Calculated properties

At the HSE06, as a correction to r²SCAN+rVV10 level, the (0001) surface of GeSb2Se4 [R3m] (remark: from the mean of two unlike faces; a learned potential puts a cut that couldn't be used 0.08 J/m² lower) shows an ionisation energy by HSE06 of 4.46 eV and an electron affinity by HSE06 at the most stable face of 4.17 eV. At the HSE06, as a correction to r²SCAN+rVV10 level, a (10-10) slab of bromellite (BeO) shows an ionisation energy by HSE06 of 8.35 eV and an electron affinity by HSE06 at the most stable face of -1.27 eV. As measured, BeO (P63mc) has an electron affinity of 1.5 eV. According to HSE06, as a correction to r²SCAN+U+rVV10, the (121) surface of ErCrO3 [Pnma] (remark: about 0.4 eV less on a face of like energy; 4f levels left out) has an ionisation energy by HSE06 of 6.85 eV and an electron affinity by HSE06 at the most stable face of 2.41 eV. According to HSE06, as a correction to r²SCAN+rVV10, a (010) slab of VCu2RbS4 [Ama2] has an ionisation energy by HSE06 of 4.83 eV and an electron affinity by HSE06 at the most stable face of 2.71 eV. At the HSE06, as a correction to r²SCAN+rVV10 level, a (110) slab of ZnMg3Te4 [I-42m] shows an ionisation energy by HSE06 of 6.19 eV and an electron affinity by HSE06 at the most stable face of 3.21 eV. According to HSE06, as a correction to r²SCAN+rVV10, a (110) slab of GaInCu2Te4 [I-4] has an ionisation energy by HSE06 of 5.16 eV and an electron affinity by HSE06 at the most stable face of 3.94 eV. At the HSE06, as a correction to r²SCAN+rVV10 level, a (11-20) slab of TlGe3SbTe5 [R3m] (remark: a learned potential puts a cut that couldn't be used 0.15 J/m² lower) shows an ionisation energy by HSE06 of 4.60 eV and an electron affinity by HSE06 of 4.02 eV. At the HSE06, as a correction to r²SCAN+rVV10 level, a (010) slab of Te2SO7 [Pmn2_1] shows an ionisation energy by HSE06 of 9.18 eV and an electron affinity by HSE06 at the most stable face of 4.16 eV. At the HSE06, as a correction to r²SCAN+rVV10 level, the (111) surface of Ca2SnO4 [Pbam] shows an ionisation energy by HSE06 of 6.20 eV and an electron affinity by HSE06 of 1.66 eV. According to HSE06, as a correction to r²SCAN+rVV10, the (0001) surface of SrGa2Sb2O7 [R32] (remark: about 1.9 eV more on a face of like energy) has an ionisation energy by HSE06 of 5.23 eV and an electron affinity by HSE06 of 0.96 eV. According to HSE06, as a correction to r²SCAN+rVV10, a (11-1) slab of Be2Ge2As3P [C2] has an ionisation energy by HSE06 of 5.40 eV and an electron affinity by HSE06 at the most stable face of 4.09 eV. According to HSE06, as a correction to r²SCAN+rVV10, a (001) slab of Pd3Na2O4 [Immm] has an ionisation energy by HSE06 of 2.24 eV and an electron affinity by HSE06 of 0.24 eV. At the HSE06, as a correction to r²SCAN+rVV10 level, the (110) surface of AlN [F-43m] shows an ionisation energy by HSE06 of 6.88 eV and an electron affinity by HSE06 of 2.32 eV. As measured, AlN (P63mc) has an ionisation energy of 9.5 eV (air-exposed epitaxial film, unchanged after sputter and anneal, synchrotron ARUPS) and an electron affinity of 1.9 eV. According to HSE06, as a correction to r²SCAN+rVV10, a (112) slab of CrRb2F8 [Pnma] (remark: a learned potential puts a cut that couldn't be used 0.05 J/m² lower) has an ionisation energy by HSE06 of 9.40 eV and an electron affinity by HSE06 at the most stable face of 7.23 eV. At the HSE06, as a correction to r²SCAN+rVV10 level, a (11-1) slab of ScO2 [C2/m] (remark: about 0.6 eV more on a face of like energy) shows an ionisation energy by HSE06 of 7.13 eV and an electron affinity by HSE06 of 1.78 eV. At the HSE06, as a correction to r²SCAN+rVV10 level, a (001) slab of Hg2CdO6S [P-1] shows an ionisation energy by HSE06 of 7.20 eV and an electron affinity by HSE06 of 4.12 eV.